Simulation summary

Within r2SCAN+rVV10, amorphous Al60Hf28Si12 oxynitride with 44% N (remark: a learned potential made the glass) is found to have a density of 5.43 g/cm^3.
Within r2SCAN meta-GGA, Fe76B14Co10 amorphous alloy (remark: a learned potential made the glass; some cells are partly ordered) is found to have a density of 7.56 g/cm^3.